formula & system & method & result \\
\hline
transition state of the gas-phase ligand exchange Ti(CH3)2Cp2 + Si2H6 → TiH(CH3)Cp2 + CH3SiH2SiH3 & via the spin-singlet route & ωB97X-D3(BJ) & Si-C distance (forming bond) 2.04 Å; Si-C Mayer bond order (forming bond) 0.75 \\
transition state of the gas-phase ligand exchange Ga(CH3)3 + Si(CH3)3(N(CH3)2) → Ga(N(CH3)2)(CH3)2 + Si(CH3)4 & via the spin-singlet route & ωB97X-D3(BJ) & Si-C distance (forming bond) 2.22 Å; Si-C Mayer bond order (forming bond) 0.61 \\
gas-phase formation of SiCl(CH3)(NH2)2 and CH4 from SiCl(CH3)2(NH2) and NH3 by protonolysis & - & ωB97X-D3(BJ) & Si-C distance (reacting bond in the first reactant) 1.86 Å; Si-C Mayer bond order (reacting bond in the first reactant) 1.16; Hirshfeld charge on the Si in the first reactant 0.41 e; H-N distance (reacting bond in the second reactant) 1.01 Å; H-N Mayer bond order (reacting bond in the second reactant) 1.00 \\